DLPNO-CCSD(T)/CBS//B3LYP-D4 plus ωB97M-V/SMD solvation run on oxidation of the Si–H bond in Si(OH)3-H by ClO⁻ in water, 3 extra explicit H2O, [etchant] = 1 M, multistep oxidation pathway (remark: this method missed its lab check; the change with temperature is unreliable; only the oxidant's O transfer was searched, and its Cl transfer may be much faster) finished: common logarithm of the transition-state theory (TST) rate per bond per second in 1 molar etchant at 80 °C = 0.8